Computed values

Calculations on Au diffusion via vacancies in Al1 Os1 [Pm-3m] (Al-site substitutional–vacancy pair, vacancy also on the Al site) with r²SCAN (remark: in the lowest pair an atom of Os has filled the Al vacancy and left its own site empty) yield a Bader charge of Au in the lowest-energy configuration of -0.63 e, a m_Au, lowest-energy state of 0 μB, a relaxation volume in the lowest-energy state of 2.6 Å^3, a nearest gold-osmium separation in the lowest-energy state of 2.62 angstrom and a nearest gold-aluminum separation in the lowest-energy state of 2.81 angstrom. With r²SCAN, we obtain for Au migration by the interstitial mechanism in Nb4N3 [I4/mmm] a net Bader charge of the Au atom in the transition state of -1.18 e, a μ(Au) at the transition state of 0 μB, a V_rel (saddle point) of 25.6 Å^3, a shortest Au–Nb separation in the transition-state geometry of 2.46 angstrom and a shortest Au–N separation in the transition-state geometry of 2.96 angstrom. Calculations on Au migration by the vacancy mechanism in Nb2N [P-31m] (on Nb's site, paired with a vacancy of Nb) with r²SCAN yield a Bader charge of Au in the lowest-energy configuration of -0.64 e, a m_Au, lowest-energy state of 0 μB, a relaxation volume in the lowest-energy state of -1.7 Å^3, a nearest gold-nitrogen separation in the lowest-energy state of 2.40 angstrom and a nearest gold-niobium separation in the lowest-energy state of 2.75 angstrom. Calculations on the Au_Al defect in Al1 Ir1 [Pm-3m] with r²SCAN yield a q_Bader(Au) of -0.37 e, an atomic magnetic moment of gold of 0 μB, a trace of the relaxation volume tensor of 6.1 Å^3, a nearest Au–Ir separation of 2.70 angstrom and a nearest Au–Al separation of 2.96 angstrom.